Simulation summary

crystal, symmetry, case, method, remark, result
zinc-blende tin monocarbide, F-43m, "ε_[110] = -1.6%, uniaxial", BLYP, -, cell volume per atom 18 Å3/atom
Cu3S4, Fd-3m, at the lattice parameters of Co3S4, DFT (PBEsol), -, density of states N(E) averaged over approximately EF ± 0.4 eV 0.658 states/eV per atom
Ba2TiPbO6, Amm2, +1.2% biaxial strain in the (100) plane, DFT (PBEsol), -, unit cell dimension a 8.060 Å; lattice parameter b 5.991 Å; lattice constant c 6.057 Å; crystal density 7.106 g/cc; nearest-neighbor distance averaged over all atoms 2.121 Å; minimum first-shell distance around Ti 1.826 Å
ordered Cd0.5Zn0.5SnO2, Imm2, -, rev-vdW-DF2, -, me* 0.92 m_e
MgSn3O4, P4mm, -, DFT-LDA, -, me* 0.42 m_e
Nb2VN3, C2/m, under biaxial strain of +2% in the (001) plane, r2SCAN meta-GGA, -, unit cell dimension a 12.26 Å; lattice parameter b 2.977 Å; lattice constant c 7.338 Å; crystal density 7.516 g/cc; nearest-neighbor distance averaged over all atoms 2.126 Å; minimum first-shell distance around Nb 2.086 Å
YScSi2O7, C2, -, DFT (PBEsol), -, me* 1.83 m_e
SnGe3S4, Pm, -, r2SCAN meta-GGA, doubtful: it includes the strain energy of another functional's geometry, formation energy from the elements -0.3 eV/atom
1T-titanium(IV) selenide, -, at 2 GPa, DFT (PBEsol), -, density of states N(E) averaged over approximately EF ± 0.2 eV 0.315 states/eV per atom; average electron speed at the Fermi level 4.004 10⁵ m/s
Sr3HfTi2O9, P4/mmm, at 4 GPa, r2SCAN meta-GGA, -, me* 0.66 m_e
NaCuH2O2, C2, -, WC, doubtful: it includes the strain energy of another functional's geometry, formation energy from the elements -0.9 eV/atom
t-hafnium(IV) oxide, -, under biaxial strain of -0.8% in the (001) plane, DFT (PBE), -, strain energy 2.746 meV per atom; average in-plane stress (tensile positive) -4.694 GPa
BiSbS3, -, "two-dimensional crystal, biaxially strained in plane by +2.4%", DFT (PBEsol), -, "calculated direct gap Eg,dir 1.119 eV"
ZrTiGe2Si2, C2, "+3% biaxial strain in the (001) plane, other dimensions held", LDA (VWN), -, calculated band-gap energy 0.0 eV
ilmenite-type magnesium metastannate, -, -, revPBE, -, harmonic mean of the directional hole effective masses 2.056 m_e
In5Al2P4As3, R3m, -, GFN1-xTB (tight binding), -, softest optical mode frequency at q = 0 (negative if unstable) 14.88 cm^-1
ordered VW0.5Mo0.5S4, P-6m2, -, PBE+D3(BJ), -, unit cell dimension a 3.146 Å; lattice constant c 23.67 Å; crystal density 5.223 g/cc; nearest-neighbor distance averaged over all atoms 2.371 Å; minimum first-shell distance around S 2.342 Å; maximum first-shell bond length around sulfur 2.404 Å
hexagonal boron nitride, -, "ε_[11-20] = +1%, uniaxial", r2SCAN meta-GGA, -, me* 0.55 m_e
hcp titanium, -, -, SCAN, -, density of states N(E) averaged over approximately EF ± 0.2 eV 0.921 states/eV per atom; average electron speed at the Fermi level 3.133 10⁵ m/s; energy relative to the P6/mmm phase 14.49 meV per atom
CoPd3, P4/mmm, at the lattice parameters of CoNi3, WC, -, calculated band-gap energy 0.0 eV
YInAlN3, P3m1, -, PET-OMat-S (machine-learned potential), -, softest optical mode frequency at q = 0 (negative if unstable) 103.5 cm^-1
rock-salt lanthanum monoselenide, -, -, PET-OMAD-S (machine-learned potential), -, Hill-averaged shear modulus GH 18.89 GPa; aggregate Young's modulus Y (VRH) 52.79 GPa; elastic constant C11 181.2 GPa; elastic constant C12 37.68 GPa; elastic constant C44 4.12 GPa; Hill-averaged Poisson ratio 0.397
InAl2P3, P3m1, under biaxial strain of -1.2% in the (0001) plane, PET-OMAD-S (machine-learned potential), -, cell volume per atom 22 Å3/atom
SnPtS4, C2/m, -, MACE-MPA-0+D3(BJ) (machine-learned potential), -, cell volume per atom 21 Å3/atom
MnFePtNi5, Immm, -, DFT (PBEsol), -, density of states N(E) averaged over approximately EF ± 0.2 eV 0.798 states/eV per atom; spin polarisation of the electronic states near the Fermi level -31.91 %; maximum site-projected spin moment 3.237 Bohr magnetons
RuIr2NiSi8, Cm, -, r2SCAN meta-GGA, -, calculated band-gap energy 0.0 eV
LaIrIn5, P4/mmm, +1.6% biaxial strain in the (001) plane, r2SCAN meta-GGA, -, density of states N(E) averaged over approximately EF ± 0.2 eV 0.313 states/eV per atom
Pb2HfSnO6, P4/mmm, -, DFT (PBE), -, crystal density 9.456 g/cc; nearest-neighbor distance averaged over all atoms 2.233 Å; unit cell dimension a 4.152 Å; lattice constant c 8.228 Å; avg. NN distance at the Sn site (6 neighbors) 2.066 Å
ordered Sn0.25Si1.25Ge0.5C, P3m1, -, DFT (PBE), -, bulk elastic modulus 112 GPa
ordered Hf0.5Zr0.5N, P4/mmm, -, r2SCAN meta-GGA, -, elastic constant C13 117.4 GPa; elastic constant C33 591.5 GPa; elastic constant C44 128.1 GPa; Hill-averaged Poisson ratio 0.253; isotropic aggregate VP 6.867 km/s; polycrystalline shear wave velocity 3.946 km/s
MnZnO2, P3m1, -, DFT (PBEsol), not the ground state, density of states N(E) averaged over approximately EF ± 0.2 eV 0.106 states/eV per atom; spin polarisation of the electronic states near the Fermi level 78.52 %; maximum site-projected spin moment 4.355 Bohr magnetons
ordered In0.5Al0.5P0.5As0.5, P3m1, -, PBE0, -, calculated band-gap energy 2.3 eV